[r2SCAN meta-GGA] Cu4 Fe1 Pt5 (P4/mmm): magnitude of the Fe spin magnetic moment with spin-orbit coupling = 3.33 μ_B
[r2SCAN meta-GGA] PuPtH6 (R-3m): magnitude of the Pu spin magnetic moment with spin-orbit coupling = 4.79 μ_B
[r2SCAN meta-GGA] Ba2 Ni1 P1 Pt6 (R-3m): magnitude of the Ni spin magnetic moment with spin-orbit coupling = 0.76 μ_B, total spin moment M_spin with spin–orbit coupling (SOC) = 0.93 μB per formula unit
[r2SCAN+rVV10] K2 Np1 Pd2 Se4 (C2/m): magnitude of the Np spin magnetic moment with spin-orbit coupling = 2.93 μ_B, total spin moment M_spin with spin–orbit coupling (SOC) = 2.71 μB per formula unit
[r2SCAN+rVV10] Pa1 Se4 Sr2 (Pbam): magnitude of the Pa spin magnetic moment with spin-orbit coupling = 0.90 μ_B
[r2SCAN+U] MnWO3 (R-3): magnitude of the Mn spin magnetic moment with spin-orbit coupling = 4.11 μ_B, magnitude of the W spin magnetic moment with spin-orbit coupling = 0.90 μ_B, total spin moment M_spin with spin–orbit coupling (SOC) = 3.05 μB per formula unit
[r2SCAN+rVV10] Cd1 Pu1 Rb1 S3 (P2₁/m): magnitude of the Pu spin magnetic moment with spin-orbit coupling = 4.52 μ_B, total spin moment M_spin with spin–orbit coupling (SOC) = 4.85 μB per formula unit
[r2SCAN+U] Mn3SbO8 (P63mc): magnitude of the Mn spin magnetic moment with spin-orbit coupling = 2.97 μ_B, total spin moment M_spin with spin–orbit coupling (SOC) = 10.00 μB per formula unit
[r2SCAN+rVV10] Np1 Rb3 Se6 Sr2 (C2/m): magnitude of the Np spin magnetic moment with spin-orbit coupling = 2.42 μ_B
[r2SCAN meta-GGA] As4 Fe1 Ir1 (P2/m): magnitude of the Fe spin magnetic moment with spin-orbit coupling = 0.92 μ_B, magnitude of the Ir spin magnetic moment with spin-orbit coupling = 0.26 μ_B
[r2SCAN meta-GGA] Sr8Sn2Ge (C2/m): magnitude of the Sr spin magnetic moment with spin-orbit coupling = 0.13 μ_B, total spin moment M_spin with spin–orbit coupling (SOC) = 3.88 μB per formula unit
[r2SCAN+rVV10] At1 Br1 Eu1 (Pnma): magnitude of the Eu spin magnetic moment with spin-orbit coupling = 6.90 μ_B, total spin moment M_spin with spin–orbit coupling (SOC) = 6.98 μB per formula unit
[r2SCAN+rVV10] F9 H3 Np1 (Cc): magnitude of the Np spin magnetic moment with spin-orbit coupling = 0.90 μ_B, total spin moment M_spin with spin–orbit coupling (SOC) = 0.94 μB per formula unit
[r2SCAN meta-GGA] CrRu6Ir2 (C2/m): magnitude of the Cr spin magnetic moment with spin-orbit coupling = 2.45 μ_B
[r2SCAN+rVV10] Ce2 Cs3 S6 Sn1 (C2/m): magnitude of the Ce spin magnetic moment with spin-orbit coupling = 0.55 μ_B
[r2SCAN+U] CeU3O8 (Cmmm): magnitude of the Ce spin magnetic moment with spin-orbit coupling = 0.80 μ_B, total spin moment M_spin with spin–orbit coupling (SOC) = 5.68 μB per formula unit
[r2SCAN+U+rVV10] Cl8 Fe2 Fr3 (C2/m): magnitude of the Fe spin magnetic moment with spin-orbit coupling = 3.72 μ_B, total spin moment M_spin with spin–orbit coupling (SOC) = 8.99 μB per formula unit
[r2SCAN meta-GGA] Na2 Pu1 S6 Zr2 (C2/m): magnitude of the Pu spin magnetic moment with spin-orbit coupling = 4.59 μ_B, magnitude of the Zr spin magnetic moment with spin-orbit coupling = 0.20 μ_B
[r2SCAN+U] Ce1 F6 Fr2 Na1 (Fm-3m): magnitude of the Ce spin magnetic moment with spin-orbit coupling = 0.93 μ_B, total spin moment M_spin with spin–orbit coupling (SOC) = 0.99 μB per formula unit
[r2SCAN meta-GGA] Bi2CuRhO6 (P21/c): magnitude of the Cu spin magnetic moment with spin-orbit coupling = 0.55 μ_B, magnitude of the Rh spin magnetic moment with spin-orbit coupling = 0.20 μ_B
[r2SCAN+U] Cs4 Ge8 O20 U1 (P2₁/c): magnitude of the U spin magnetic moment with spin-orbit coupling = 1.56 μ_B, total spin moment M_spin with spin–orbit coupling (SOC) = 1.90 μB per formula unit
[r2SCAN+U+rVV10] Cl8 Cr1 K1 Sn2 (P-1): magnitude of the Cr spin magnetic moment with spin-orbit coupling = 2.72 μ_B, total spin moment M_spin with spin–orbit coupling (SOC) = 3.00 μB per formula unit
[r2SCAN+rVV10] Br6 K2 Pa1 (P2₁/c): magnitude of the Pa spin magnetic moment with spin-orbit coupling = 0.89 μ_B, total spin moment M_spin with spin–orbit coupling (SOC) = 0.94 μB per formula unit
[r2SCAN meta-GGA] Ba3 Bi2 O9 Ru1 (P-3c1): magnitude of the Ru spin magnetic moment with spin-orbit coupling = 1.63 μ_B